| Formula | Case | Theory | Remark | Result |
|---|---|---|---|---|
| silanol-terminated SiO2 (α-cristobalite, (101) face) with 4.9 single ≡Si–OH sites per nm² | Al atom (bonded to 3 O, and to O of the surface) of intact adsorbed Al(OiPr)3, coverage 0.61 per nm² | r2SCAN on r2SCAN+rVV10 geometries | - | ground-state q_Bader(Al) 2.48 e; final-state partial charge on Al from Bader analysis, including the charge of the core hole 2.94 e; screening electrons gained by the adsorbate with the core hole (Bader count, which overstates charge transfer) 0.14 |
| bare α-Al2O3(0001) | surface Al atom (bonded to 3 O, and to Cl of the adsorbate; 0.3 Å above the adsorbate-free surface's top heavy atom) beside reacted GeCl4 (split into Cl3Ge (on Al and O) and Cl (on Al)), coverage 0.73 per nm² | r2SCAN on r2SCAN+rVV10 geometries | other products may be lower | ground-state q_Bader(Al) 2.46 e; final-state partial charge on Al from Bader analysis, including the charge of the core hole 2.88 e |